First-principles data

Q: What does DFT (r2SCAN) give for CaLa2Y [#166]?
A: The formation energy from the elements is 0.04 eV per atom.

Task: estimate the DFT (r2SCAN) result for GdMn2Ge2 [I4/mmm] (remark: metallic, and in good metals electrons carry most of the heat).
Answer: B/G ratio 1.58, P-wave velocity V_P 4.51 km/s, transverse elastic wave velocity v_t 2.64 km/s, mean acoustic wave velocity 2.93 km/s, Debye temperature 331 K and amorphous limit of the lattice thermal conductivity 0.78 W m⁻¹ K⁻¹